Computed values

We ran PBEsol on RuPtAl2 in Pmmm and found that its Drude plasma frequency for light polarized along c is 4.630 eV, its ρ × λ (directional average) is 15.77 10⁻¹⁶ Ω m², its (ρλ)_ab is 13.76 10⁻¹⁶ Ω m², its c-axis resistivity scaling figure of merit (ρ_0λ) is 22.29 10⁻¹⁶ Ω m², its polycrystalline Poisson's ratio ν (Hill average) is 0.300 and its aggregate compressional wave velocity V_P is 5.696 km/s. We ran LDA on KGaAsH in P3m1, #156 and found that its hole conductivity effective mass (directional harmonic mean) is 0.194 m_0.